Relaxed structures from a DFT study of Si(CH3)2 adsorbed on Pt(111)

They can include metastable forms and reference structures, such as a clean host or a free molecule. Learned potentials proposed many of the starting structures, and made any amorphous part.

A slab (C2H6Pt76Si), relaxed in rev-vdW-DF2 with the first 38 atoms held:
85
Lattice="12.1874 0 0 -6.0937 10.5546 0 0 0 25" pbc="T T F"
Pt 0 0 6
Pt 4.811 0.555 6
Pt 9.622 1.111 6
Pt 2.245 1.667 6
Pt 7.056 2.222 6
Pt -0.321 2.777 6
Pt 4.49 3.333 6
Pt 9.301 3.889 6
Pt 1.924 4.444 6
Pt 6.735 5 6
Pt -0.641 5.555 6
Pt 4.169 6.111 6
Pt -3.207 6.666 6
Pt 1.604 7.222 6
Pt 6.414 7.777 6
Pt -0.962 8.333 6
Pt 3.849 8.888 6
Pt -3.528 9.444 6
Pt 1.283 9.999 6
Pt 3.207 0.37 8.283
Pt 8.018 0.926 8.283
Pt 0.641 1.481 8.283
Pt 5.452 2.037 8.283
Pt 10.263 2.592 8.283
Pt 2.886 3.148 8.283
Pt 7.697 3.703 8.283
Pt 0.321 4.259 8.283
Pt 5.132 4.814 8.283
Pt -2.245 5.37 8.283
Pt 2.566 5.925 8.283
Pt 7.377 6.481 8.283
Pt 0 7.036 8.283
Pt 4.811 7.592 8.283
Pt -2.566 8.147 8.283
Pt 2.245 8.703 8.283
Pt -5.132 9.258 8.283
Pt -0.321 9.814 8.283
Pt 4.49 10.369 8.283
Pt 1.605 0.182 10.54
Pt 6.425 0.749 10.544
Pt 11.226 1.3 10.539
Pt 3.852 1.851 10.539
Pt 1.281 2.966 10.537
Pt 6.098 3.518 10.543
Pt 3.521 4.629 10.539
Pt 5.775 6.289 10.54
Pt 3.198 7.403 10.541
Pt -4.165 7.954 10.532
Pt 0.644 8.519 10.545
Pt 5.451 9.069 10.537
Pt -1.918 9.625 10.54
Pt 2.889 10.191 10.54
Pt 8.675 2.428 10.567
Pt -1.288 4.087 10.577
Pt 8.348 5.172 10.563
Pt 0.941 5.737 10.569
Pt -1.592 6.842 10.563
Pt 0.005 0.001 12.832
Pt 4.817 0.572 12.831
Pt 9.622 1.11 12.838
Pt 2.259 1.675 12.83
Pt 7.067 2.235 12.844
Pt -0.295 2.76 12.817
Pt 4.5 3.343 12.832
Pt 1.94 4.456 12.838
Pt 6.727 5.013 12.841
Pt 4.169 6.125 12.833
Pt -3.222 6.703 12.816
Pt 1.605 7.229 12.846
Pt 6.411 7.788 12.831
Pt -0.956 8.359 12.842
Pt 3.853 8.894 12.831
Pt -3.522 9.46 12.831
Pt 1.288 10.008 12.836
Pt 9.288 3.879 12.988
Pt -0.614 5.582 12.988
Si -1.775 4.754 14.855
H -3.235 6.739 15.441
H -0.303 2.782 15.46
C -0.879 3.553 15.993
C -2.676 5.96 15.982
H -1.621 3.052 16.637
H -0.185 4.121 16.635
H 8.801 5.398 16.611
H -1.941 6.454 16.639

A slab (C2H6Pt76Si), relaxed in rev-vdW-DF2 with the first 38 atoms held:
85
Lattice="12.1874 0 0 -6.0937 10.5546 0 0 0 25" pbc="T T F"
Pt 0 0 6
Pt 4.811 0.555 6
Pt 9.622 1.111 6
Pt 2.245 1.667 6
Pt 7.056 2.222 6
Pt -0.321 2.777 6
Pt 4.49 3.333 6
Pt 9.301 3.889 6
Pt 1.924 4.444 6
Pt 6.735 5 6
Pt -0.641 5.555 6
Pt 4.169 6.111 6
Pt -3.207 6.666 6
Pt 1.604 7.222 6
Pt 6.414 7.777 6
Pt -0.962 8.333 6
Pt 3.849 8.888 6
Pt -3.528 9.444 6
Pt 1.283 9.999 6
Pt 3.207 0.37 8.283
Pt 8.018 0.926 8.283
Pt 0.641 1.481 8.283
Pt 5.452 2.037 8.283
Pt 10.263 2.592 8.283
Pt 2.886 3.148 8.283
Pt 7.697 3.703 8.283
Pt 0.321 4.259 8.283
Pt 5.132 4.814 8.283
Pt -2.245 5.37 8.283
Pt 2.566 5.925 8.283
Pt 7.377 6.481 8.283
Pt 0 7.036 8.283
Pt 4.811 7.592 8.283
Pt -2.566 8.147 8.283
Pt 2.245 8.703 8.283
Pt -5.132 9.258 8.283
Pt -0.321 9.814 8.283
Pt 4.49 10.369 8.283
Pt 6.414 0.742 10.541
Pt 11.236 1.288 10.539
Pt 3.852 1.848 10.544
Pt 8.667 2.417 10.542
Pt 1.291 2.948 10.543
Pt 6.103 3.524 10.54
Pt -1.278 4.069 10.543
Pt 3.531 4.625 10.538
Pt 0.959 5.735 10.54
Pt 5.784 6.294 10.539
Pt 3.21 7.404 10.539
Pt 0.639 8.516 10.533
Pt 5.462 9.07 10.538
Pt 2.89 10.186 10.535
Pt 1.621 0.161 10.567
Pt 8.354 5.206 10.568
Pt -1.611 6.846 10.564
Pt -4.148 7.962 10.577
Pt -1.933 9.627 10.563
Pt 0.006 0.017 12.838
Pt 4.83 0.572 12.841
Pt 9.63 1.119 12.832
Pt 2.255 1.67 12.846
Pt 7.072 2.23 12.834
Pt -0.31 2.784 12.834
Pt 4.5 3.339 12.833
Pt 9.313 3.898 12.845
Pt 1.94 4.448 12.831
Pt 6.747 4.997 12.838
Pt -0.619 5.55 12.842
Pt 4.174 6.112 12.83
Pt 1.62 7.223 12.831
Pt 6.395 7.78 12.817
Pt -0.92 8.342 12.816
Pt 3.852 8.9 12.829
Pt 1.301 10.012 12.831
Pt -3.195 6.644 12.992
Pt -3.522 9.48 12.99
Si -3.329 8.067 14.856
H -0.877 8.341 15.442
H 6.414 7.789 15.457
C 7.371 7.892 15.993
C -1.832 8.238 15.981
H 7.512 7.003 16.629
H -1.77 7.348 16.629
H -4.875 8.781 16.643
H -1.966 9.126 16.621
